La₆PtP₂Se₃ (space group C2/m) by r2SCAN+rVV10 => total spin moment (SOC included) 0.48 μB per formula unit